Calculated properties

crystal	case	theory	remark	result
amorphous In-Ga-Zn oxide (In:Ga:Zn = 5:1:3)	O atom (bonded to 3 In and 1 Zn; 2.98 Å from the defect) at an O vacancy (charge +2; the missing O was bonded to 2 In and 2 Zn; nearest metals In at 2.1 Å, Zn at 2.4 Å, In at 2.6 Å, Zn at 2.8 Å and Zn at 2.8 Å)	DFT (r2SCAN)	such values missed their lab check; a learned potential made the glass; includes a lasting rearrangement of the glass	¹⁷O NMR quadrupolar coupling parameter C_Q -1.82 MHz; asymmetry parameter η of the electric field gradient tensor 0.51
amorphous In-Ga oxide (In:Ga = 1:1)	O atom (bonded to 1 In and 2 Ga at 1.83 to 2.07 Å), defect-free, quenched sample 7	r2SCAN with semicore states	such values missed their lab check; a learned potential made the glass	¹⁷O NMR quadrupolar coupling parameter C_Q 5.57 MHz
amorphous phase of In-Ga-Zn-O with 1:1:4 cation stoichiometry	O atom (bonded to 1 In, 1 Ga and 2 Zn; 2.72 Å from the defect) at an O vacancy holding one H (charge -1; as H on metal; the missing O was bonded to 1 Ga and 2 Zn; nearest metals Ga at 1.6 Å, Zn at 1.7 Å, Zn at 2.3 Å, Zn at 3.1 Å and Zn at 3.2 Å)	HSE06 on r2SCAN geometries	such values missed their lab check; a learned potential made the glass; metals trap two of the electrons, and in HSE06 such forms are almost never as stable as charge +1	¹⁷O NMR quadrupolar coupling parameter C_Q 2.36 MHz
amorphous In-Ga mixed oxide with a molar In-to-Ga ratio of 3:1	O atom (bonded to 4 In; 2.67 Å from the defect) (the higher in coupling of 2 such) at an O vacancy holding two H (charge 0; as two H on metals; the missing O was bonded to 3 In and 1 Ga; nearest metals In at 2.1 Å, Ga at 2.2 Å, In at 2.3 Å, In at 2.4 Å and In at 3.3 Å)	LAK on r2SCAN geometries	such values missed their lab check; a learned potential made the glass	¹⁷O NMR quadrupolar coupling parameter C_Q 2.53 MHz
amorphous phase of In-Ga-Zn-O with 2:1:1 cation stoichiometry	O atom (bonded to 2 In and 2 Zn at 1.91 to 2.33 Å), defect-free, quenched sample 8	LAK on r2SCAN geometries	such values missed their lab check; a learned potential made the glass	¹⁷O NMR quadrupolar coupling parameter C_Q 3.04 MHz
amorphous phase of In-Ga-Zn-O with 5:1:6 cation stoichiometry	O atom (bonded to 1 Ga and 3 Zn; 2.76 Å from the defect) at an O vacancy holding two H (charge 0; as one H on metal and a hydroxyl; the missing O was bonded to 2 In and 1 Ga; nearest metals Ga at 1.9 Å, In at 2.3 Å, In at 2.5 Å, Zn at 3.2 Å and Zn at 3.8 Å)	LAK on r2SCAN geometries	such values missed their lab check; a learned potential made the glass; it may ionize in a larger cell	¹⁷O NMR quadrupolar coupling parameter C_Q 2.28 MHz
amorphous phase of In-Ga-Zn-O with 1:2:1 cation stoichiometry	O atom (bonded to 1 In and 2 Ga; to 2 In and 2 Ga without the defect; 3.30 Å from the defect) at an O vacancy (charge 0; the missing O was bonded to 1 In and 2 Ga; nearest metals Ga at 1.4 Å, Ga at 1.5 Å, In at 3.3 Å, In at 3.4 Å and Ga at 3.5 Å)	DFT (r2SCAN)	such values missed their lab check; a learned potential made the glass; includes a lasting rearrangement of the glass	¹⁷O NMR quadrupolar coupling parameter C_Q 5.04 MHz; asymmetry parameter η of the electric field gradient tensor 0.79
amorphous In-Ga mixed oxide with a molar In-to-Ga ratio of 1:5	O atom (bonded to 1 In and 2 Ga; 3.06 Å from the defect) at an O vacancy (charge 0; the missing O was bonded to 3 Ga; nearest metals Ga at 1.9 Å, Ga at 2.2 Å, Ga at 2.4 Å, Ga at 2.6 Å and Ga at 3.9 Å)	DFT (r2SCAN)	such values missed their lab check; a learned potential made the glass; the sign means little, as η is near 1	¹⁷O NMR quadrupolar coupling parameter C_Q -4.83 MHz; asymmetry parameter η of the electric field gradient tensor 0.93
amorphous In-Ga mixed oxide with a molar In-to-Ga ratio of 2:1	O atom (bonded to 2 In and 1 Ga; to 3 In and 1 Ga without the defect; 2.74 Å from the defect) at interstitial H (charge -1; as H on metal; nearest metals In at 1.8 Å, In at 1.9 Å, In at 2.9 Å, In at 3.0 Å and Ga at 3.7 Å)	LAK on r2SCAN geometries	such values missed their lab check; a learned potential made the glass; usually not the lowest form at this charge	¹⁷O NMR quadrupolar coupling parameter C_Q 5.30 MHz
amorphous Ga-Zn mixed oxide with a molar Ga-to-Zn ratio of 1:2	O atom (bonded to 1 Ga and 3 Zn; 2.61 Å from the defect) at interstitial H (charge -1; as a hydroxyl; nearest metals Zn at 2.2 Å, Zn at 2.4 Å, Zn at 2.4 Å, Zn at 2.4 Å and Zn at 2.7 Å)	LAK on r2SCAN geometries	such values missed their lab check; a learned potential made the glass; metals trap two of the electrons, and in HSE06 such forms are almost never as stable as charge +1; includes a lasting rearrangement of the glass	¹⁷O NMR quadrupolar coupling parameter C_Q 2.58 MHz
amorphous Ga-Zn mixed oxide with a molar Ga-to-Zn ratio of 1:1	O atom (bonded to 1 Ga and 3 Zn at 1.86 to 2.09 Å), defect-free, quenched sample 5	LAK on r2SCAN geometries	such values missed their lab check; a learned potential made the glass	¹⁷O NMR quadrupolar coupling parameter C_Q 3.51 MHz
amorphous In-Zn mixed oxide with a molar In-to-Zn ratio of 1:1	O atom (bonded to 3 In and 1 Zn; 3.75 Å from the defect) at interstitial H (charge -1; as a hydroxyl; nearest metals Zn at 2.5 Å, Zn at 2.5 Å, In at 2.6 Å, In at 2.9 Å and In at 3.1 Å)	LAK on r2SCAN geometries	such values missed their lab check; a learned potential made the glass; it may ionize in a larger cell; metals trap two of the electrons, and in HSE06 such forms are almost never as stable as charge +1; includes a lasting rearrangement of the glass	¹⁷O NMR quadrupolar coupling parameter C_Q -3.07 MHz
amorphous In-Zn mixed oxide with a molar In-to-Zn ratio of 5:1	O atom (bonded to 4 In; 3.46 Å from the defect) at an O vacancy holding one H (charge +1; as H on metal; the missing O was bonded to 4 In; nearest metals In at 2.0 Å, In at 2.4 Å, In at 2.5 Å, In at 2.7 Å and Zn at 3.1 Å)	LAK on r2SCAN geometries	such values missed their lab check; a learned potential made the glass	¹⁷O NMR quadrupolar coupling parameter C_Q -2.92 MHz
InGaZnO4 quenched into the amorphous state at 270 K ps⁻¹	O atom (bonded to 1 In and 2 Ga; 3.90 Å from the defect) at an O vacancy with one H 3.5 Å away (charge -1; as H on metal; the missing O was bonded to 1 In and 3 Zn; the metals nearest to the vacant site are In at 1.6 Å, In at 1.8 Å, Zn at 2.0 Å, Zn at 3.6 Å and In at 3.9 Å)	DFT (r2SCAN)	such values missed their lab check; a learned potential made the glass; metals trap two of the electrons, and in HSE06 such forms are almost never as stable as charge +1; includes a lasting rearrangement of the glass	¹⁷O NMR quadrupolar coupling parameter C_Q 5.34 MHz; asymmetry parameter η of the electric field gradient tensor 0.83
amorphous Ga-Zn oxide (Ga:Zn = 5:1)	O atom (bonded to 3 Ga; 3.17 Å from the defect) at an O vacancy holding one H (charge -1; as H on metal; the missing O was bonded to 3 Ga; nearest metals Ga at 1.8 Å, Ga at 1.8 Å, Ga at 1.9 Å, Zn at 3.6 Å and Ga at 3.6 Å)	DFT (r2SCAN)	such values missed their lab check; a learned potential made the glass; metals trap two of the electrons	¹⁷O NMR quadrupolar coupling parameter C_Q 5.34 MHz; asymmetry parameter η of the electric field gradient tensor 0.26
amorphous phase of In-Ga-Zn-O with 3:2:1 cation stoichiometry	O atom (bonded to 3 In; 3.20 Å from the defect) at an O vacancy (charge 0; the missing O was bonded to 2 In and 2 Ga; nearest metals Ga at 1.7 Å, Ga at 1.8 Å, In at 2.0 Å, In at 2.4 Å and In at 3.5 Å)	HSE06 on r2SCAN geometries	such values missed their lab check; a learned potential made the glass; includes a lasting rearrangement of the glass	¹⁷O NMR quadrupolar coupling parameter C_Q 6.46 MHz
amorphous In-Zn mixed oxide with a molar In-to-Zn ratio of 1:5	O atom (bonded to 3 In and 1 Zn; 3.87 Å from the defect) at an O vacancy holding two H (charge +2; as one H on metal and a hydroxyl; the missing O was bonded to 2 In and 2 Zn; nearest metals Zn at 1.9 Å, Zn at 1.9 Å, In at 2.6 Å, In at 2.9 Å and Zn at 3.3 Å)	DFT (r2SCAN)	such values missed their lab check; a learned potential made the glass	¹⁷O NMR quadrupolar coupling parameter C_Q -2.50 MHz; asymmetry parameter η of the electric field gradient tensor 0.30
amorphous phase of In-Ga-Zn-O with 2:1:3 cation stoichiometry	O atom (bonded to 2 In and 2 Zn at 1.96 to 2.25 Å), defect-free, quenched sample 3	r2SCAN with semicore states	such values missed their lab check; a learned potential made the glass	¹⁷O NMR quadrupolar coupling parameter C_Q 2.73 MHz
amorphous phase of In-Ga-Zn-O with 1:4:1 cation stoichiometry	O atom (bonded to 2 Ga and 2 Zn; 3.37 Å from the defect) at interstitial H (charge +1; as a hydroxyl; nearest metals Ga at 2.4 Å, Ga at 2.4 Å, Ga at 2.7 Å, In at 3.1 Å and Ga at 3.1 Å)	HSE06 on r2SCAN geometries	such values missed their lab check; a learned potential made the glass	¹⁷O NMR quadrupolar coupling parameter C_Q 5.10 MHz
amorphous In-Ga mixed oxide with a molar In-to-Ga ratio of 1:2	O atom (bonded to 3 In and 1 Ga; 3.71 Å from the defect) at interstitial H (charge -1; as a hydroxyl; nearest metals Ga at 2.3 Å, Ga at 2.5 Å, In at 2.5 Å, Ga at 2.9 Å and In at 3.0 Å)	DFT (r2SCAN)	such values missed their lab check; a learned potential made the glass; metals trap two of the electrons, and in HSE06 such forms are almost never as stable as charge +1; includes a lasting rearrangement of the glass	¹⁷O NMR quadrupolar coupling parameter C_Q -1.55 MHz; asymmetry parameter η of the electric field gradient tensor 0.65
amorphous In-Zn mixed oxide with a molar In-to-Zn ratio of 1:3	O atom (bonded to 1 In and 3 Zn; 3.39 Å from the defect) at interstitial H (charge -1; as a hydroxyl; nearest metals Zn at 2.4 Å, Zn at 2.4 Å, Zn at 2.7 Å, Zn at 2.8 Å and Zn at 2.9 Å)	LAK on r2SCAN geometries	such values missed their lab check; a learned potential made the glass; it may ionize in a larger cell; metals trap two of the electrons, and in HSE06 such forms are almost never as stable as charge +1; includes a lasting rearrangement of the glass	¹⁷O NMR quadrupolar coupling parameter C_Q -2.05 MHz
amorphous Ga-Zn mixed oxide with a molar Ga-to-Zn ratio of 1:5	O atom (bonded to 4 Zn; 3.14 Å from the defect) at an O vacancy (charge 0; the missing O was bonded to 1 Ga and 2 Zn; nearest metals Zn at 1.6 Å, Zn at 1.6 Å, Ga at 2.4 Å, Zn at 2.7 Å and Zn at 2.8 Å)	HSE06 on r2SCAN geometries	such values missed their lab check; a learned potential made the glass	¹⁷O NMR quadrupolar coupling parameter C_Q -2.40 MHz
amorphous phase of In-Ga-Zn-O with 3:1:1 cation stoichiometry	O atom (bonded to 2 In and 1 Zn; to 2 In and 2 Zn without the defect; 3.37 Å from the defect) at an O vacancy (charge 0; the missing O was bonded to 2 In and 2 Zn; nearest metals Zn at 1.5 Å, In at 1.9 Å, In at 2.3 Å, Zn at 2.3 Å and Zn at 3.5 Å)	DFT (r2SCAN)	such values missed their lab check; a learned potential made the glass; it may ionize in a larger cell; the sign means little, as η is near 1	¹⁷O NMR quadrupolar coupling parameter C_Q -3.29 MHz; asymmetry parameter η of the electric field gradient tensor 0.91
amorphous phase of In-Ga-Zn-O with 1:1:2 cation stoichiometry	O atom (bonded to 1 In, 1 Ga and 1 Zn at 1.85 to 2.10 Å) (the lower in coupling of 2 such), defect-free, quenched sample 7	r2SCAN with semicore states	such values missed their lab check; a learned potential made the glass	¹⁷O NMR quadrupolar coupling parameter C_Q 5.25 MHz